First-principles data

monolayer Ga2S3 in the α-In2Se3 structure, at -1% biaxial strain, uniform polarization reversal at fixed lattice, starting with the fourfold metal below and sixfold above, s is the path length over all atoms by r²SCAN+rVV10 (remark: not checked against measurements) -> energy relative to the start at s = 2.3 Å 105.0 meV per 5-atom cell, energy relative to the start at s = 2.62 Å 89.5 meV per 5-atom cell, energy relative to the start at s = 2.94 Å 62.5 meV per 5-atom cell, energy relative to the start at s = 3.26 Å 31.9 meV per 5-atom cell, energy relative to the start at s = 3.58 Å 8.8 meV per 5-atom cell, energy relative to the start at s = 3.92 Å 0 meV per 5-atom cell